{"formula": "thermal ALD of Cu on Cu(111) from Cu(hfac)2, then CH3CH2OH", "case": "doses: 10 Pa for 2 s then 100 Pa for 10 s, with 5 s purges, hfac: hexafluoroacetylacetonate", "xc": "a mean-field microkinetic model on r²SCAN+rVV10//rev-vdW-DF2 (worse than guessing on published processes)", "remark": "this model missed its lab check; the precursor already loosens a ligand as it lands; the model has no sink for the precursor's carbon, so any that stays limits growth; no growth of Cu, with solid C favoured; that may be false, as this functional puts deposition too far uphill; the cycles swing, perhaps falsely, and their mean is taken", "net Cu growth per cycle at 200 °C [atoms/nm²]": 0.14}